DFT results

Task: estimate the HSE result for GaAl3SbAs3 in P3m1 (-1.2% biaxial strain in the (0001) plane).
Answer: strain normal to the (0001) plane 0.463 %

Task: estimate the rigid-ion Morse (force field) result for Ruddlesden-Popper barium orthostannate (strained +4.5% in shear between [110] and [001]).
Answer: energy relative to the unstrained cell 3.190 meV/atom and shear stress 1.403 GPa